Computed values

r2SCAN+rVV10 predicts that the (001) face of Ti₃Ba₄O₁₀ [I4/mmm, tetragonal] has an ionization energy of 3.2 eV. r2SCAN+rVV10 predicts that the (100) face of SiAs₄Se₈ [F4̄3m, cubic] has an ionization energy of 5.2 eV. r2SCAN+U gives the (110) face of TiFeSbO₆ [P4₂nm, tetragonal] an ionization energy of 7.7 eV. r2SCAN+rVV10 gives the (0001) face of MoTeSe [P3̄m1, trigonal] an ionization energy of 5.7 eV.